DFT results

InAgCa [Imm2]; r2SCAN meta-GGA; shear modulus G: 21.3 GPa; Young's modulus E: 56.3 GPa; Poisson's ratio ν: 0.32; mass per unit volume: 5.83 g/cc; incompressibility K: 51.1 GPa; universal anisotropy factor AU: 0.31
PtPdSr2N [P4/mmm]; r2SCAN meta-GGA; shear modulus G: 37.0 GPa; Young's modulus E: 95.5 GPa; Poisson's ratio ν: 0.29; mass per unit volume: 7.45 g/cc; incompressibility K: 67.8 GPa; universal anisotropy factor AU: 2.2
ZrHfN2 [P4/mmm]; r2SCAN meta-GGA; shear modulus G: 163 GPa; Young's modulus E: 409 GPa; Poisson's ratio ν: 0.25; mass per unit volume: 10.5 g/cc; incompressibility K: 273 GPa; universal anisotropy factor AU: 0.43
tetragonal tungsten silicide [I4/mmm]; r2SCAN meta-GGA; shear modulus G: 208 GPa; Young's modulus E: 482 GPa; Poisson's ratio ν: 0.16; mass per unit volume: 9.90 g/cc; incompressibility K: 234 GPa; universal anisotropy factor AU: 0.08; vs observed: shear modulus = 204 GPa, Young's modulus = 468 GPa, Poisson's ratio = 0.14, density = 9.75 g/cm³ (MoSi2 type (C11b), X-ray density), bulk modulus = 222 GPa
Sn13Co4Gd3 [Pm-3n]; r2SCAN meta-GGA; shear modulus G: 47.8 GPa; Young's modulus E: 122 GPa; Poisson's ratio ν: 0.27; mass per unit volume: 8.68 g/cc; incompressibility K: 89.2 GPa; universal anisotropy factor AU: 0.06
NaMnSi2O6 [C2/c]; r2SCAN+U; shear modulus G: 69.6 GPa; Young's modulus E: 177 GPa; Poisson's ratio ν: 0.27; mass per unit volume: 3.59 g/cc; incompressibility K: 129 GPa; universal anisotropy factor AU: 0.42; vs observed: density = 3.61 g/cm³ (namansilite (pyroxene))
Sc2AlCrS6 [R3]; r2SCAN meta-GGA; shear modulus G: 41.2 GPa; Young's modulus E: 108 GPa; Poisson's ratio ν: 0.31; mass per unit volume: 3.14 g/cc; incompressibility K: 92.0 GPa; universal anisotropy factor AU: 0.10
NiZn2SeO6 [C2/c]; r2SCAN+U; shear modulus G: 60.0 GPa; Young's modulus E: 160 GPa; Poisson's ratio ν: 0.34; mass per unit volume: 5.75 g/cc; incompressibility K: 163 GPa; universal anisotropy factor AU: 1.5
Y5SbSe4 [Immm]; r2SCAN+rVV10; shear modulus G: 39.4 GPa; Young's modulus E: 102 GPa; Poisson's ratio ν: 0.29; mass per unit volume: 5.90 g/cc; incompressibility K: 81.4 GPa; universal anisotropy factor AU: 3.0
AgPd4V [Pmmm]; r2SCAN meta-GGA; shear modulus G: 62.2 GPa; Young's modulus E: 166 GPa; Poisson's ratio ν: 0.33; mass per unit volume: 10.8 g/cc; incompressibility K: 164 GPa; universal anisotropy factor AU: 1.0
HfCoBN [P4/nmm]; r2SCAN meta-GGA; shear modulus G: 149 GPa; Young's modulus E: 379 GPa; Poisson's ratio ν: 0.27; mass per unit volume: 11 g/cc; incompressibility K: 275 GPa; universal anisotropy factor AU: 0.16
CoTa2S6 [C2/m]; r2SCAN+rVV10; shear modulus G: 26.9 GPa; Young's modulus E: 67.8 GPa; Poisson's ratio ν: 0.26; mass per unit volume: 5.93 g/cc; incompressibility K: 32.6 GPa; universal anisotropy factor AU: 5.7